Simulation summary

Sr2BiSbO6 (space group No. 148) by LDA (VWN) => electron effective mass m* 0.48 m_0
Hf5Ta3V4 (space group No. 107) by MS0 => mean density of states in a window of roughly ±0.4 eV centred on E_F 1.306 states/eV per atom, Ta2V–Hf2V mixing energy (P4/nmm endmembers as reference) 63.95 meV/atom
Ti2Te (space group No. 194) by r2SCAN => mean density of states in a window of roughly ±0.2 eV centred on E_F 0.713 states/eV per atom
K2AlInTe4 (space group No. 121) by DD-r2SCANH => calculated energy gap 2.5 eV
ScMnCo4 (space group No. 216) by PBEsol => Debye temperature derived from elastic moduli 406.1 K
Sr2ZnTe2F2 (space group No. 115) by PBEsol => calculated energy gap 1.8 eV
Cs3WO3F3 (space group R3) by PBEsol => C33 34.02 GPa, C44 13.72 GPa, Hill-averaged Poisson ratio 0.365, longitudinal sound speed in the polycrystalline material 2.835 km s⁻¹, polycrystalline transverse sound velocity 1.307 km s⁻¹, Debye temperature derived from elastic moduli 158.5 K
Sc3CuO6 (space group P-1) by r2SCAN => isotropic shear modulus μ (Hill approximation) 85.40 GPa, Hill-averaged Young's modulus 222.0 GPa, Hill-averaged Poisson ratio 0.300, longitudinal sound speed in the polycrystalline material 8.126 km s⁻¹, polycrystalline transverse sound velocity 4.344 km s⁻¹